Computed values

Calculations on trigonal titanium dibromide (TiBr₂) in #164 with r²SCAN+U+rVV10 and HSE06 yield a position of the strongest infrared absorption band of 221 cm^-1, an intensity of the strongest IR band of 226 km/mol, an infrared intensity sum of 269 km/mol and a wavenumber of the highest-lying longitudinal polar phonon of 257 cm^-1.
With r²SCAN + SOC, we obtain for Sr2PbO4-type cadmium stannate (remark: The undoped crystal's own electrons and holes change the coefficient by 10 μV/K or more up to 10¹⁸ per cm³ at 900 K, and the second set's often at heavier doping and lower temperature too. Those values hang on the gap, and on giving electrons and holes the same relaxation time. r2SCAN usually makes a gap too narrow. HSE06 gives these bands a gap of 2.05 eV) an intrinsic a-axis conductivity per unit relaxation time (σ_a/τ) at T = 900 K of 0.017 ×10¹⁸ per Ω m s, an intrinsic b-axis conductivity normalised by the relaxation time τ at 900 K of 0.017 ×10¹⁸ per Ω m s and an intrinsic electrical conductivity in the c direction divided by the relaxation time at 900 K of 0.017 ×10¹⁸ per Ω m s.
Calculations on hole transport in langasite-type CTGS with HSE06 + SOC (remark: The holes are so heavy that they may hop rather than move in bands, which the calculation assumes) yield a thermopower at 300 K for a doping level of 1e+18 cm⁻³ of 804 uV/K, a thermopower at 300 K for a doping level of 1e+19 cm⁻³ of 606 uV/K, a thermopower at 300 K for a doping level of 1e+20 cm⁻³ of 408 uV/K and a thermopower at 300 K for a doping level of 1e+21 cm⁻³ of 213 uV/K.
With r²SCAN and r²SCAN+rVV10, we obtain for monoclinic Sn₄Se₃S in #6 a wavenumber of the highest-lying longitudinal polar phonon of 272 cm^-1.